First-principles data

| Compound | Symmetry | Theory | Remark | Result |
|---|---|---|---|---|
| ordered Ba₀.₅Sr₁.₅MgAsP | No. 8 | DFT (PBEsol) | - | conduction-band effective mass 0.39 m₀ |
| pseudocubic Si₃P₄ | No. 215 | DFT-LDA | doubtful: it includes the strain energy of another functional's geometry | ΔE_f -0.12 eV per atom |
| V₂LuYSe₈ | No. 82 | SevenNet-l3i5 (machine-learned potential) | doubtful: the cell and its end members may not have kept one structure | YVSe₄–LuVSe₄ mixing energy (I41/a endmembers as reference) 0.566 meV/atom |
| Au₃RhTa₂ | No. 6 | PET-OMat-S (machine-learned potential) | - | highest Γ-point phonon frequency of the simulation cell 174.9 cm-1; TaRh₂–TaAu₂ mixing energy (Cmcm endmembers as reference) 26.37 meV/atom |